ruthenium monosilicide (RuSi) (Pm-3m), with an isotropic external pressure maintained at 4 GPa by GGA-PBEsol => lattice parameter a 2.897 angstrom [observed: RuSi (α, CsCl type, Pm-3m) at ambient pressure: a = 2.9 Å]
Cl replacing N in a stack of amorphous HfO2 and amorphous SiO2 between TiN(001) electrodes, O excess 1.7 nm⁻², in the electrode's outer plane at interface 1 (with the amorphous HfO2), at a site bonded to 5 Ti, 8.6×10¹³ per cm² by LAK (remark: one site in one model; not checked against measurements) => formation energy with E_F at the electrode Fermi level, relative to Cl2 and N2 molecules 2.30 eV
CH3CH2I* → CH3CHI* + H* on Ru(0001) precovered with 9.8 O/nm², 1.02 nm² surface supercell by RPBE//rev-vdW-DF2 (remark: the layer rearranges into a higher form than its reference, and a lower one may exist; the clean surface's value is doubtful) => transition-state destabilisation relative to the clean surface, both energies referenced to the gas (positive = less stable) 1.67 eV
ordered AlSb0.75As0.25 (P-43m), barium at the aluminum position (Ba_Al), ordered alloy by HSE06 hybrid DFT (remark: spin-orbit coupling matters here, and is left out; not checked against measurements) => (−1/0) defect level above the top of the valence band 0.53 eV, (−1/0) defect level below the bottom of the conduction band 0.89 eV
amorphous multicomponent oxide with In, Ga and Zn cations in a mole ratio of 4:1:1, O atom (bonded to 3 In and 1 Zn; 2.86 Å from the defect) at an O vacancy with one H 3.5 Å away (charge -1; as H on metal; the missing O was bonded to 2 In and 1 Ga; the metals nearest to the vacant site are In at 1.7 Å, In at 1.8 Å, In at 2.1 Å, In at 3.0 Å and In at 3.6 Å) by r2SCAN meta-GGA (remark: not checked against measurements; a learned potential made the glass; it may ionize in a larger cell; metals trap two of the electrons, and in HSE06 such forms are almost never as stable as charge +1; without the cell's charged background, about 0.2 eV higher per unit of positive charge; with the core hole its sign may differ) => O 1s binding energy shift in the initial-state approximation, relative to the O mean in the pristine film 0.01 eV, initial-state contribution to the O 1s binding energy shift, referenced to the same atom with no defect present -0.10 eV
indium gallium oxide (amorphous, 1 In per 2 Ga), O atom (neighbours Ga at 1.81 Å (which has 4 O), Ga at 1.95 Å (5 O), In at 2.22 Å (6 O); 2.66 Å from the defect) at an O vacancy (charge 0; the missing O was bonded to 1 In and 3 Ga; nearest metals Ga at 1.6 Å, Ga at 1.7 Å, Ga at 2.3 Å, In at 2.7 Å and Ga at 3.2 Å) by LAK with a full core hole on r2SCAN geometries (remark: such values missed their lab check; a learned potential made the glass) => change in oxygen K-edge X-ray absorption onset energy from that of the same atom without the defect -0.59 eV, shift of the intensity-weighted mean energy of the O K-edge absorption vs. the same atom with the defect absent -0.18 eV
indium zinc oxide (amorphous, 1 In per 3 Zn), O atom (neighbours Zn at 1.91 Å (which has 4 O), Zn at 2.02 Å (5 O), In at 2.07 Å (3 O); 3.0 Å from the defect) at an O vacancy holding one H (charge -1; as H on metal; the missing O was bonded to 3 In and 1 Zn; nearest metals Zn at 1.8 Å, In at 1.9 Å, Zn at 2.0 Å, In at 2.8 Å and In at 3.7 Å) by HSE06 ΔSCF on r2SCAN geometries (remark: not checked against measurements; a learned potential made the glass; it may ionize in a larger cell; metals trap two of the electrons, and in HSE06 such forms are almost never as stable as charge +1; includes a lasting rearrangement of the glass; without the cell's charged background, about 0.2 eV higher per unit of positive charge) => E_B(O 1s) − ⟨E_B(O 1s, defect-free film)⟩ -1.73 eV
amorphous InGaZnO4 of low density (5.24 g/cm³), O atom (neighbours Ga at 1.81 Å (which has 4 O), Ga at 1.84 Å (4 O), Zn at 2.01 Å (4 O)), defect-free, quenched sample 8, 1 eV broadening, energy scale calibrated to ZnO's measured peak by LAK with a full core hole on r2SCAN geometries (remark: not checked against measurements; a learned potential made the glass) => O K-edge XAS peak cross-section (1st of 2 peaks) 1.33 Mb, σ_abs at O K-edge peak 2 of 2 0.41 Mb
SiH3SiHSiH3 adsorbed on Si-terminated C54-TiSi2(111) precovered with 10.3 CH3 per nm², 1.36 nm² cell by rev-vdW-DF2 (remark: this method missed its lab check on clean surfaces; the surface itself rearranges; the layer has a lower arrangement that the search missed; may include a further rebuilding of the surface; it binds differently on the clean surface) => ΔE_ads relative to the clean surface (positive = weaker adsorption) 1.70 eV
diplatinum silicide (Pt2Si) (I4/mmm), self-supporting film (orientation (101), thickness 0.66 nm), 6 atomic layers thick, Pt surface and Si subsurface layers on each side, 0.82 Å apart before relaxation by r2SCAN meta-GGA (remark: not checked against measurements) => energy per atom relative to the bulk crystal at 0 K 0.404 eV/atom, excess energy per unit nominal surface area at 0 K 1.38 J m⁻²
the reaction Ti(CH3)Cl3* → Ti(CH2)Cl3* + H* on Al-terminated γ-TiAl(110) precovered with 8.8 CH3 per nm², 1.37 nm² cell by r2SCAN+rVV10//rev-vdW-DF2 (remark: the same calculation in rev-vdW-DF2 missed its lab check on clean surfaces' barriers; the layer has a lower arrangement that the search missed; the surface itself rearranges; the search may have missed a lower arrangement of the layer; may include a further rebuilding of the surface; the layer is metastable; only an estimate, as no saddle converged; the slab's lower magnetic state isn't used) => transition-state destabilisation relative to the clean surface, both energies referenced to the gas (positive = less stable) 0.86 eV
aqueous cleavage of the Si-Sb bond of Si(OH)3-SbH2 (a cluster model of antimony-doped silicon) by water, +3 explicit H2O, pure H2O, associative by PBE0-D3(BJ)/SMD//B3LYP-D4 (remark: this method missed its lab check) => G(reactant complex) − G(separated reactants) at 25 °C 6.7 kJ mol⁻¹, ΔG‡(TS1) vs. separated reactants (Si–O formation, 25 °C) 61.8 kJ mol⁻¹, Gibbs energy change from the separated reactants to the first intermediate (adduct) at 25 °C 58.1 kJ mol⁻¹, free-energy change from the separated reactants to the second transition state (Si–Sb bond scission accompanied by hydrogen transfer) at 25 °C 60.6 kJ mol⁻¹, Gibbs free energy change at 25 °C from the separated reactants to the second intermediate, with the bond broken and a new group bonded to the central atom 27.8 kJ mol⁻¹, Gibbs energy ΔG of transition state 3 (hydrogen transfer step) with respect to infinitely separated reactants at 25 °C 26.6 kJ mol⁻¹
Re_6 adsorbed on pristine rutile TiO2(110), lowest-energy structure found, unreacted with the surface by HSE06+D3(BJ)//r2SCAN+rVV10 (remark: the same calculation in r2SCAN+rVV10 missed its lab check; rests on an intact structure that is metastable against reacting with the surface; the program warned about an electronic state; depends on the slab's thickness) => binding energy per atom relative to isolated adatoms (positive = bound) 2.85 eV, reaction energy for dissociation into adsorbed fragments of 4 and 2 atoms 2.98 eV
niobium trialuminide (NbAl3) (I4/mmm), osmium diffusing by the vacancy mechanism, substitutional on the Al site, paired with V_Al by PBEsol on r2SCAN geometries (remark: the same calculation in r2SCAN missed its lab check) => activation energy for diffusion with a frozen-in vacancy concentration 1.15 eV
h-BN (P63/mmc), O on N's site next to a vacancy of B, at the measured lattice, charge -1, spin 1/2, about C2v symmetry, nucleus: N with 3 B at 1.44 to 1.49 Å, 2.47 Å from the atom with the most spin, mean of 2 alike by HSE06 hybrid DFT => local p-channel spin population (PAW-sphere projection) 0.015 electrons
C-type yttrium sesquioxide, nitrogen at the oxygen position paired with silicon at the yttrium position (N_O–Si_Y), charge +3, spin 1/2, on the Y site with 6 O at a mean 2.28 Å, about C1 symmetry, nucleus: Si with 3 O at 1.64 to 1.66 Å and 1 N at 1.81 Å, part of the defect, 1.81 Å from the atom with the most spin by DD-PBE0 on HSE06 geometries (remark: the isotropic part lacks core polarization) => ²⁹Si isotropic hyperfine coupling constant 27.5 MHz, anisotropic HF interaction constant b for ²⁹Si (defined by A∥ = a + 2b) 0.42 MHz
β-ZrF4(100), ligand transfer F* + B(CH3)3 → CH3* + BF(CH3)2, which hands CH3 to a top Zr atom (originally bonded to 6 F), 1.54 nm² cell by transition-state theory on ωB97M-V//r2SCAN+rVV10 (remark: r2SCAN+rVV10 missed its lab check on barriers; a lower path may exist; the products lie above the transition state) => log10(rate/s⁻¹) per free site, from the gas at 1 Torr and 150 °C -3.2, log10(rate/s⁻¹) per free site, from the gas at 1 Torr and 250 °C -2.7, log10(rate/s⁻¹) per free site, from the gas at 1 Torr and 350 °C -2.4, log10 of the surface reaction rate constant in s⁻¹ at 150 °C, from the adsorbed state 5.0, log10 of the surface reaction rate constant in s⁻¹ at 250 °C, from the adsorbed state 6.1, log10 of the surface reaction rate constant in s⁻¹ at 350 °C, from the adsorbed state 6.8
amorphous multicomponent oxide with In, Ga and Zn cations in a mole ratio of 10:1:1, In atom (with a share of the trapped electrons; neighbours O at 2.07, 2.15 and 2.34 Å; H at 2.00 Å; nearest metal In at 2.92 Å; 1.66 Å from the defect) at an O vacancy with one H 2.1 Å away (charge -1; as H on metal; the missing O was bonded to 3 In and 1 Zn; the metals nearest to the vacant site are In at 1.6 Å, In at 1.8 Å, Zn at 2.4 Å, In at 2.8 Å and In at 3.5 Å) by r2SCAN meta-GGA (remark: not checked against measurements; a learned potential made the glass; it may ionize in a larger cell; metals trap two of the electrons, and in HSE06 such forms are almost never as stable as charge +1; without the cell's charged background, about 0.2 eV higher per unit of positive charge; with the core hole its sign may differ) => In 1s binding energy shift in the initial-state approximation, relative to the In mean in the pristine film 0.23 eV, initial-state contribution to the In 1s binding energy shift, referenced to the same atom with no defect present 0.18 eV
CH2CHCCH adsorbed on the Al-terminated Ni2Al3(10-11) surface by r2SCAN+rVV10//rev-vdW-DF2 (remark: the same calculation in rev-vdW-DF2 missed its lab check) => adsorption energy (negative values indicate binding) -3.93 eV, formation energy referenced to gas-phase CH4 and H2 3.70 eV
Si (Fd-3m), interstitial Pd at the 90° Shockley partial, Burgers vector 1/6⟨112⟩, line along ⟨110⟩, glide plane (111), core structure: glide set, with the double-period reconstruction, one defect per 15.4 Å of line by r2SCAN meta-GGA (remark: this method missed its lab check) => E_b to the dislocation (E_b > 0 attractive), E_F − E_VBM = 0.07 eV 0.81 eV, E_b to the dislocation (E_b > 0 attractive), E_F − E_VBM = 0.59 eV 0.81 eV
cobalt metal (Co) (P63/mmc), sheared along [0001] on (10-10), cell otherwise free to relax by GGA-PBEsol => cell magnetic moment M_tot (2 atoms, 10.5% shear strain) 3.17 μB, cell magnetic moment M_tot (2 atoms, 10.9% shear strain) 3.18 μB, cell magnetic moment M_tot (2 atoms, 11.4% shear strain) 3.18 μB, cell magnetic moment M_tot (2 atoms, 12.2% shear strain) 3.2 μB, cell magnetic moment M_tot (2 atoms, 14% shear strain) 3.23 μB
Dy2O3 (Ia-3), interstitial Fe by DD-RSH-CAM (remark: a lower state may be missing; less sure for a partly filled d or f shell; the host's gap may be too wide; this method missed its lab check) => (+2/+3) defect level above the top of the valence band 2.90 eV, (+2/+3) defect level below the bottom of the conduction band 3.83 eV, (+1/+2) defect level above the top of the valence band 4.85 eV, (+1/+2) defect level below the bottom of the conduction band 1.87 eV, (0/+1) defect level above the top of the valence band 6.00 eV, (0/+1) defect level below the bottom of the conduction band 0.72 eV
indium gallium oxide (amorphous, 1 In per 1 Ga), O atom (bonded to 1 In and 2 Ga; 3.26 Å from the defect) at an O vacancy (charge +2; the missing O was bonded to 3 Ga; nearest metals Ga at 2.0 Å, Ga at 2.2 Å, Ga at 2.3 Å, Ga at 3.2 Å and In at 3.5 Å) by r2SCAN meta-GGA (remark: not checked against measurements; a learned potential made the glass; without the cell's charged background, about 0.2 eV higher per unit of positive charge; with the core hole its sign may differ) => O 1s binding energy shift in the initial-state approximation, relative to the O mean in the pristine film 0.23 eV, initial-state contribution to the O 1s binding energy shift, referenced to the same atom with no defect present 0.14 eV
hydroxylated monoclinic HfO2(-111) (2.3 terminal and 2.3 bridging OH per nm²) with OH replaced by Cl at 3.1 per nm², recoil ejection of HfCl2 from the surface, outward-normal kick to the whole HfCl2 group incl. shared ligands, 5 Hf-O and 3 Cl-Hf bonds to the surface, Hf 1.83 Å below the highest atom, 1.31 nm² cell, 0 K by r2SCAN molecular dynamics (remark: not checked against measurements; may be off, as the trajectory didn't conserve energy well; the threshold for a recoil of one of its atoms alone could be quite different) => recoil ejection threshold for Hf leaving as HfCl2O 17.9 eV
RuAl (CsCl prototype), Σ5 (210)[001] symmetric tilt GB, Cu on Al site, solute on the Al site 2.1 Å away from the interface plane, boundary area of 1.19 nm² per solute atom by r2SCAN meta-GGA (remark: not checked against measurements) => ΔE_seg from a substitutional site in bulk RuAl (negative = attractive) -0.33 eV
zinc-blende CdTe (F-43m), As on Te's site next to interstitial H, charge 0, atom: Te with 4 Cd at 2.78 to 2.86 Å, 3.8 Å from the defect by r2SCAN meta-GGA => net Bader charge on Te in the ground state -0.59 e, defect-induced change in the Bader charge on tellurium 0.01 e
indium gallium oxide (amorphous, 1 In per 5 Ga), Ga atom (bonded to 5 O; 3.56 Å from the defect) at interstitial H (charge -1; as H on metal; nearest metals Ga at 1.5 Å, Ga at 2.7 Å, Ga at 2.9 Å, In at 3.2 Å and Ga at 3.3 Å) by r2SCAN meta-GGA (remark: not checked against measurements; a learned potential made the glass; usually not the lowest form at this charge; includes a lasting rearrangement of the glass; without the cell's charged background, about 0.2 eV higher per unit of positive charge; with the core hole its sign may differ) => Ga 1s binding energy shift in the initial-state approximation, relative to the Ga mean in the pristine film 0.05 eV, initial-state contribution to the Ga 1s binding energy shift, referenced to the same atom with no defect present -0.05 eV
indium zinc oxide (amorphous, 2 In per 1 Zn), O atom (bonded to 2 In and 2 Zn; 3.03 Å from the defect) at an O vacancy with one H 3.3 Å away (charge -1; as H on metal; the missing O was bonded to 3 In and 1 Zn; the metals nearest to the vacant site are In at 1.8 Å, In at 1.9 Å, In at 2.0 Å, In at 3.4 Å and In at 3.5 Å) by r2SCAN meta-GGA (remark: not checked against measurements; a learned potential made the glass; metals trap two of the electrons, and in HSE06 such forms are almost never as stable as charge +1; without the cell's charged background, about 0.2 eV higher per unit of positive charge; with the core hole its sign may differ) => O 1s binding energy shift in the initial-state approximation, relative to the O mean in the pristine film 0.05 eV, initial-state contribution to the O 1s binding energy shift, referenced to the same atom with no defect present -0.01 eV
first transition state in the aqueous cleavage of the Si-O bond of Si(CH3)2(OH)-OSiH3 (a cluster model of a low-k organosilicate) by HF with H3PO4, 3 further explicit waters, etchant at 1 mol/L, its parts already together, associative path; at this point: Si-F forms and 2 H transfers by B3LYP-D4/C-PCM => Si–O distance to the leaving group 1.733 angstrom, absolute value of the imaginary frequency 514 cm^-1, incipient Si–F bond length 1.973 angstrom, angle between the incoming and leaving groups at the reaction center 168 °
pristine Cu(111), C atom (bonded to 3 H and O; one of 4 alike) of intact adsorbed Ge(OMe)4, surface concentration Γ = 1.14 nm⁻² by PBEsol ΔSCF on r2SCAN+rVV10 geometries (remark: not checked against measurements; at best metastable, as a reacted form is lower; the hole is probably overscreened in this small cell; a charge-transfer final state, so the main line may lie higher) => core-level C 1s binding-energy shift (relative to C bonded to 3 H and O in gaseous Ge(OMe)4, after adding the adsorbate-free surface's work function) -1.13 eV
CoSi2 (Fm-3m), cleavage through a sheet of Pd on Co sites in the (111) plane, fluorite-type structure, 2.05 Pd per nm² or 1 per 4 primitive cells of the plane, neutral cell, cut between atomic planes 1.53 Å apart, with Si outermost on both sides, with Pd in the crystal before cleaving by r2SCAN meta-GGA => QTAIM atomic charge q(Pd) -1.57 e, minimum Pd-Si distance 2.436 angstrom, length increase ΔL perpendicular to the sheet 0.08 angstrom
zirconium disilicide (ZrSi2) (Cmcm), self-supporting film (orientation (010), thickness 4.71 nm), 31 atomic planes, both surfaces ending in Si 2.14 Å above the adjacent Zr plane as cut, current in the [001] direction at 300 K, from atomic-sphere projections by r2SCAN meta-GGA => relative contribution of atomic layer 13 from the top (silicon) to the ballistic conductance 0.9 %, relative contribution of atomic layer 14 from the top (silicon) to the ballistic conductance 0.9 %, relative contribution of atomic layer 15 from the top (zirconium) to the ballistic conductance 5.3 %, relative contribution of atomic layer 16 from the top (silicon) to the ballistic conductance 2.1 %